Computed values

crystal  space group  system  method  remark  result
the reaction AlBr2* → AlBr* + Br* on Al-terminated D023-ZrAl3(110)  -  -  harmonic transition-state theory on r²SCAN+rVV10//rev-vdW-DF2  the same calculation in rev-vdW-DF2 missed its lab check on barriers  log10 k_fwd (s⁻¹) at 200 °C 9.8; log10 k_fwd (s⁻¹) at 300 °C 10.3; log10 k_fwd (s⁻¹) at 400 °C 10.6; log10 of the backward rate constant in site⁻¹ s⁻¹ at 300 °C and unit coverages 10.3
crystalline germanium (Fd-3m) with 6.8×10²⁰ cm⁻³ of vanadium impurities occupying 1.56% of the lattice sites  -  neutral dopants arranged periodically, fixed undoped r2SCAN cell, without spin-orbit interaction, Ec evaluated at L  r2SCAN meta-GGA  not checked against measurements  number of free holes contributed by each dopant atom 1
proton dissociation step [Au(C3H4N2)(H2O)3]^3+ <=> [Au(C3H4N2)(OH)(H2O)2]^2+ + H^+ in water  -  ligand, in any protonation state: imidazole  ωB97M-V/SMD//B3LYP-D4 with no outer waters and a literature proton hydration energy  this method missed its lab check; the method's mean absolute error on like measurements is 4.1 log units  negative base-10 logarithm of the acid dissociation constant at 25 °C -17.0; standard molar Gibbs energy of reaction at 25 °C -97.1 kJ/mol
AlN  F-43m, no. 216  tensile loading in the [100] direction, uniaxial stress state  RPBE  the same calculation in r2SCAN missed its lab check; in r2SCAN an instability sets in before the peak  ideal tensile strength (first maximum of the true stress) 83.0 GPa
wet-etch acid hydrolysis of the Si-C bond of Si(OH)3-C2H5 by H3O⁺ in water (cluster model of a low-κ film as made or after plasma)  -  dissociative reaction path, 1 M etchant, 3 added explicit waters  DLPNO-CCSD(T)/CBS//B3LYP-D4 plus ωB97M-V/SMD solvation  this method missed its lab check; no saddle was found, so a constrained structure stands in for it; probably too high, as the hydronium must stay beside the bond  ΔG_TS2 relative to the free reactants (Si-O bond forming, T = 25 °C) 148.2 kJ/mol
an O vacancy near the interface of amorphous SiO2 on rutile SnO2(101)  -  1.9 Å into the rutile SnO2 from interface 1, total charge 0, reaction: the O vacancy + H2 → 2 H on its cations  r²SCAN+rVV10  one path at one site in one model; the H2 is bound to the site; not checked against measurements  activation energy of the forward reaction 0.13 eV; activation energy of the reverse reaction 1.49 eV; reaction energy -1.37 eV
reaction Ru(CH2CHCHCH2)(PhEt)* → Ru(CH2CHCHCH2)* + PhEt* on Ru(10-15) precovered with 5.9 O per nm²  -  1.69 nm² cell, PhEt: ethylbenzene  rev-vdW-DF2  this method missed its lab check on clean surfaces' barriers; the layer rearranges into a higher form than its reference, and a lower one may exist; the search may have missed a lower arrangement of the layer; a lower path, on which other bonds change too, may exist; the clean surface's value is doubtful; only an estimate, as no saddle converged  ΔETS relative to the clean surface (gas-phase reference for both) 1.98 eV
clean α-Al2O3(1-102) surface  -  etch step *OH + *OH → *O + H2O(g) (H2O forming from OH and a neighbouring OH; once the site has reacted with 2 HF), computational cell spanning 1.22 nm² in the surface plane  HSE06-D3(BJ)//r²SCAN+rVV10  -  calculated transition-state bandgap of the thin slab with surface states 5.69 eV; calculated electronic band gap of the thin slab model at the end of the step, including surface states, with any evolved gas removed 5.12 eV; E_HOMO of the reacted slab (E_vac = 0, any gas product removed) -8.45 eV; lowest unoccupied energy level of the slab relative to vacuum after the reaction step and removal of any gaseous product -3.32 eV
hydroxylated (101) face of α-cristobalite SiO2 with 4.9 OH nm⁻² present as single silanols  -  band of the torsion of OH bonded to Si (one mode per cell) at the reacting site before the step O-HfCl3* + H2Se → O-HfCl2(SeH)* + HCl (earlier: HfCl4 binds at O-H and loses Cl as HCl), cell covering 1.6 square nanometres  HSE06-D3(BJ)  not checked against measurements  IIR per cell (E ⊥ surface) 3.3 km/mol
amorphous InGaZnO_x (In/Ga/Zn molar ratio 2/1/2)  -  O atom (bonded to 2 In, 1 Ga and 1 Zn at 1.82 to 2.40 Å), defect-free, melt-quenched sample 7  HSE06 on r²SCAN geometries  such values missed their lab check; a learned potential made the glass  ¹⁷O quadrupolar coupling constant C_Q -3.34 MHz
non-crystalline In-Zn oxide of metal composition In:Zn = 1:2  -  O atom (neighbours In at 2.10 Å (which has 6 O), In at 2.16 Å (5 O), In at 2.17 Å (6 O); 3.9 Å from the defect) at an O vacancy holding one H (charge -1; as H on metal; the missing O was bonded to 1 In and 3 Zn; nearest metals Zn at 1.9 Å, Zn at 2.1 Å, In at 2.3 Å, Zn at 2.4 Å and Zn at 2.8 Å)  r²SCAN ΔSCF  not checked against measurements; a learned potential made the glass; it may ionize in a larger cell; metals trap two of the electrons, and in HSE06 such forms are almost never as stable as charge +1; without the cell's charged background, about 0.2 eV higher per unit of positive charge  O 1s core-level shift (CLS) from the mean O binding energy in the pristine film -0.55 eV
glassy SiO_x at x = 1.5 (Si44O66 structural model)  -  reaction Si-O + NH3 → Si-NH2 + H-O of one molecule with one Si-O bond, representative scissile bond of 1.63 Å, attacked Si center 4-fold coordinated by O, departing O 2-fold by Si with a bond angle of 156°  r²SCAN+rVV10  this method missed its lab check on reaction energies; the glass is a bond-switching model  energy of the product minus that of the free molecule plus the empty glass 0.97 eV
Si(100)-(2×1), with one Cl on each dimer atom  -  etch step ClF3(g) → ClF (near the surface, with no covalent bond to it) + F (held as an anion, near the surface but with no covalent bond to it) + F (on the site's own Si), with the surface's Si-Si parted (the first reaction of ClF3 near the Si-Si dimer bond of (*Si)2(*SiCl)SiCl), 1.18 nm² cell  r²SCAN+rVV10  not checked against measurements; the path was followed in a higher electronic state  reaction energy from separated reactants to product -0.84 eV
non-crystalline In-Ga oxide of metal composition In:Ga = 1:1  -  O atom (bonded to 1 In and 2 Ga; 1.74 Å from the defect) at an O vacancy holding two H (charge +2; as one H on metal and a hydroxyl; the missing O was bonded to 3 Ga; nearest metals Ga at 1.9 Å, Ga at 2.0 Å, Ga at 2.4 Å, In at 3.3 Å and Ga at 3.3 Å)  LAK on r²SCAN geometries  such values missed their lab check; a learned potential made the glass  ¹⁷O quadrupolar coupling constant C_Q -3.13 MHz
Al8SbAs7  F-43m, no. 216  boron in an interstitial position, alloy with ordered site occupancies  r2SCAN meta-GGA  -  net atomic charge of B from Bader analysis, defect charge state +1 -2.71 e; net atomic charge of B from Bader analysis, defect charge state 0 -1.20 e; net atomic charge of B from Bader analysis, defect charge state -1 -1.63 e
ferroelectric Pca2_1 HfO2(001) film sandwiched between N-terminated TiN(111) electrodes under short-circuit conditions  -  8-cation-layer film, NaCl-type TiN coherently strained to it, single domain, atomically abrupt interfaces, cubic fluorite as the polarization reference  LDA on r²SCAN+rVV10 geometries  the same calculation in r2SCAN+rVV10 missed its lab check; an electrode reconstructed; includes any change in the interface's bonding  change in the interfacial barrier EC − EF on ferroelectric switching (P away from minus toward the electrode) -1.76 eV
zinc-blende GaP  -  gallium-site zirconium, total magnetic moment 1 μB for q = 0 and 2 μB for q = -1  r2SCAN meta-GGA  this method missed its lab check  (0/-) defect level above the top of the valence band 1.62 eV; (0/-) defect level below the bottom of the conduction band 0.23 eV
ZnEt2 adsorbed on β-Si3N4(0001) with 6.0 Cl and 6.0 NH per nm²  -  coverage 0.67 per nm², reacted: split into ZnC2H5Cl (with Cl from the surface, unbound) and C2H5 (on Si), 1 Zn-C bond opened  rev-vdW-DF2//r²SCAN+rVV10  not checked against measurements; other products may be lower  reactive adsorption energy relative to the gas-phase molecule (negative = exothermic) -1.06 eV
(10-10) surface of LaCl3  -  reaction La* + 3 Cl* + 2 HI(g) → La vacancy + LaClI2(g) + 2 HCl(g) at a top La atom (originally bonded to 8 Cl), simulation cell with a 1.96 nm² cross-section parallel to the surface  HSE06-D3(BJ)//r²SCAN+rVV10  r2SCAN+rVV10 missed its lab check on which materials etch  energy change of the overall reaction per etched atom 5.07 eV
Al diffusion along the coincident-site Mo(110)/TiN(111) heterointerface (Ti-terminated TiN)  -  14:13 coincidence cell, rotation angle 0.8°, TiN strained by 0.2% and -2.7%  RPBE  the same calculation in r2SCAN missed its lab check; an idealized interface  ΔE_sub of Al relative to the most stable Al state there 0.00 eV; energy of the Al_Mo–V_Mo pair relative to the most stable Al state there 2.39 eV; ΔE_int for Al (interstitial or interstitialcy, relative to the most stable Al state there) 3.96 eV
dissociation of adsorbed CH3N(CH)CH2CH2N(CH3)CH3 into adsorbed CH3N(CH3)CH2CH2NCH3 and CH on the Al-terminated Ni2Al3(10-11) surface  -  -  rev-vdW-DF2  this method missed its lab check  activation energy (Ea) relative to the adsorbed reactant state 0.79 eV
diamond-cubic Ge  Fd-3m  N on Ge's site next to Sn on Ge's site, net spin 1 μB at charge 0 and 0 μB at charge -1  DD-r²SCAN  -  (0/-) defect level above the top of the valence band 0.41 eV; (0/-) defect level below the bottom of the conduction band 0.29 eV
clean rutile SnO2(110)  -  ordered monolayer of the carboxylic acid C19H38O2 (R-COOH → RCOO* + H*, R = octadecyl, H* on a surface anion), areal density 4.66 nm⁻², 2-molecule supercell  optB88-vdW on rev-vdW-DF2 geometries  this kind of calculation missed its lab check; sensitive to the slab's thickness; such changes were mostly too negative; not every molecule is bonded to the surface; protons moved, so the layer isn't quite the equation's product  coating-induced vacuum level shift without band bending -2.08 eV
Ir(111) with one fcc-bound O atom per four top-layer Ir atoms (2×2 periodicity)  -  surface O atom (bonded to Ir, and to Nb of the adsorbate; 0.7 Å above the adsorbate-free surface's top heavy atom) beside intact adsorbed NbCl5, coverage 0.98 × 10¹⁴ cm⁻²  r²SCAN+rVV10  partly dissociated, with a bond stretched by over 18%; at best metastable, as a reacted form is lower; a bond of the surface opens  d(O–Ir) 1.97 Å; r(O_surf–Nb_ads) 1.80 Å
Si0.5Ge0.5(100)-2×1 passivated with one hydrogen atom per dimer atom  -  recoil ejection of GeH from the surface, T = 0 K, supercell area 1.22 nm², outward normal recoil of the whole GeH species, with its Ge atom 1.49 Å deeper than the topmost atom and 3 Ge–Si bonds to the surface  r²SCAN+rVV10 on r²SCAN geometries  not checked against measurements  unrelaxed binding energy of GeH (cost of removal as a neutral unit, all atoms fixed) 6.60 eV
single Cr atom on unsupported pristine trigonal-prismatic (1H) monolayer MoS2 at 6% equibiaxial tensile strain  -  -  HSE06+rVV10 on r²SCAN+rVV10 geometries  not checked against measurements; assumes that the spin changes freely  trans-sheet penetration energy barrier measured from the as-landed position 1.14 eV
monoclinic ZrO2  -  zirconium-site cerium  r2SCAN meta-GGA  this charge state isn't settled  nearest-neighbor Ce-O distance (charge state +2) 2.13 Å; off-center displacement of Ce (charge state +2) 0.19 Å
wurtzite ZnO  -  lithium in an interstitial position adjacent to zinc-site sodium, global-minimum configuration found for each charge state  DD-r²SCAN  not checked against measurements  lowest principal elastic dipole moment at charge 0 (positive sign: defect expands the lattice) 8.4 eV; intermediate eigenvalue of the elastic dipole tensor in charge state 0 (positive for lattice expansion) 8.6 eV; largest eigenvalue of the defect force-dipole tensor at charge 0 (positive when the defect expands the lattice) 8.7 eV
CuAu-type GaInAs2  -  gallium-site zinc adjacent to arsenic-site sulfur, In and Ga in alternate (001) planes (the real alloy is mostly random), charge 0, atom: Zn with 3 As at 2.45 to 2.46 Å and 1 S at 2.58 Å, part of the defect  r²SCAN ΔSCF  such values missed their lab check, which had only other elements; one k-point can split like atoms by about 0.3 eV  Zn 2p binding energy minus that of zinc substituting for gallium in charge state -1 0.50 eV; initial-state Zn 2p binding-energy shift with respect to the Zn_Ga defect with charge -1 0.34 eV; final-state contribution to the Zn 2p core-level shift relative to Zn on the Ga site in charge state -1 0.16 eV
Zr  P63/mmc  Sb on Zr's site  r2SCAN meta-GGA  -  magnetic moment on the Sb atom 0 Bohr magnetons; defect relaxation volume -5.3 Å3; minimum Sb-Zr distance 3.16 Å
Cr in place of Hf at the 180° domain wall on (010) in polar orthorhombic (Pca21) Hf0.5Zr0.5O2  -  with the tetragonal pattern reversed and the polar layers in register, which is locally Pbca, cations ordered in planes that alternate along c, charge -1, defect at (0, 0, 0) of the non-polar parent's cell, one defect per 53 Å² of wall, wall moving with oxygen crossing the cation plane  r²SCAN+rVV10  not checked against measurements  total barrier to moving the same area of domain wall with no defect present 0.743 eV
amorphous Ga-Zn oxide (Ga:Zn = 2:1)  -  Zn atom (neighbours O at 1.89, 2.00, 2.00 and 2.11 Å; nearest metal Ga at 3.11 Å; 5.13 Å from the defect) at an O vacancy holding one H (charge 0; as H on metal; the missing O was bonded to 3 Ga; nearest metals Ga at 2.2 Å, Ga at 2.3 Å, Ga at 2.4 Å, Ga at 2.7 Å and Zn at 3.0 Å)  LAK on r²SCAN geometries  not checked against measurements; a learned potential made the glass; the isotropic part lacks core polarization; this form is never the stable one in HSE06  isotropic HFCC of ⁶⁷Zn 16.4 MHz; ⁶⁷Zn hyperfine tensor eigenvalue closest to zero 16.0 MHz; intermediate-magnitude ⁶⁷Zn A-tensor principal component 16.3 MHz; ⁶⁷Zn hyperfine principal value (largest in magnitude) 16.9 MHz